First-principles data

According to vdW-DF2, Cd2Sc2C (R-3m) (remark: doubtful: it includes the strain energy of another functional's geometry) has an energy of formation of -0.41 eV/atom.
According to r2SCAN, HgMg7O8 (Pmmm) has a mean electron mass of 0.40 m_e.
At the optPBE-vdW level, AlSc5N6 (P2/m) shows a volume of 11.1 Å³/atom.
At the r2SCAN level, Ta2HfN (P4/nmm) shows a phonon-limited resistivity at 300 K of 34.3 μΩ cm.